CaRu2As2 (#139) was studied in DFT-r2SCAN, where its reflectance (450 nm) equals 45 %, its reflectance (550 nm) equals 46 %, its reflectance (633 nm) equals 47 % and its reflectance (650 nm) equals 47 %.
Ca5In4Sn (#123) was studied in DFT-r2SCAN (remark: metallic, and in good metals electrons carry most of the heat), where its bulk over shear modulus equals 1.79, its longitudinal sound speed equals 3.83 km/s, its transverse sound speed equals 2.17 km/s, its mean sound speed equals 2.41 km/s, its Debye temperature equals 236 K and its minimum lattice thermal conductivity equals 0.49 W/(m K).